Bis(ethylcyclopentadienyl)ruthenium adsorbed on a full inhibitor layer of butyltrihydroxysilane (bound by Si(nBu)(OH)3 → SiC4H11O3* + ½ H2; 5.4 per nm²), less one molecule per cell, on bare Cu(111) (1.48 nm² cell) was studied in r²SCAN+rVV10 (remark: the reference layer relaxed to a lower form), where its min. d(H···H) between adsorbate and inhibitor equals 2.27 angstrom, its precursor Ru height above the top non-hydrogen atom of the undisturbed layer equals 2.4 angstrom and its total Bader charge of the adsorbed molecule equals 0.01 e.